First-principles data

At the transition-state theory on HSE06-D3(BJ)//r2SCAN+rVV10 with a ωB97M-V cluster correction level, the reaction AsH2C(CH3)3(g) → AsHC(CH3)3* + H* (dissociative adsorption) at the two atoms of the upper terrace's last dimer (bare Si and bare Si) on otherwise H-terminated Si(001)-(2×1) with rebonded SB steps (4.73 nm² simulation cell) (remark: r2SCAN+rVV10 missed its lab check on barriers) shows a log10 of the rate constant in s⁻¹ from the adsorbed state at 400 °C of 7.5, a log10 of the rate constant in s⁻¹ from the adsorbed state at 600 °C of 8.8, a log10 of the rate constant in s⁻¹ from the adsorbed state at 800 °C of 9.6 and a log10 of the rate constant in s⁻¹ from the adsorbed state at 1000 °C of 10.1.
At the transition-state theory on ωB97M-V//r2SCAN+rVV10 level, the reaction O-WF5* + BEt3 → O-WEtF4* + BEt2F (ligand swap with a co-reactant; following O-H* + WF6 → O-WF5* + HF; the grafted W is bonded to one O of the surface) on SiO₂(101) surface (α-cristobalite) bearing 4.9 OH/nm² as single silanols (1.63 nm² simulation cell) (remark: not checked against measurements) shows a log10 of the rate constant in s⁻¹ from the adsorbed state at 100 °C of -7.0, a log10 of the rate constant in s⁻¹ from the adsorbed state at 200 °C of -3.2, a log10 of the rate constant in s⁻¹ from the adsorbed state at 300 °C of -0.7 and a log10 of the rate constant in s⁻¹ from the adsorbed state at 400 °C of 1.0.